r2SCAN and r2SCAN+rVV10 predicts that La2SeS2 (Immm, no. 71) has a highest polar LO phonon frequency of 331 cm-1. r²SCAN gives Zn2InPN4 (Pmn21, no. 31) a highest polar LO phonon frequency of 959 cm-1. r2SCAN and r2SCAN+rVV10 gives Ba2ScAlTe5 (Cmc21, no. 36) a highest polar LO phonon frequency of 358 cm-1. r2SCAN+U and PBEsol+U predicts that MnTiVSe4 (Cm) has a highest polar LO phonon frequency of 315 cm-1.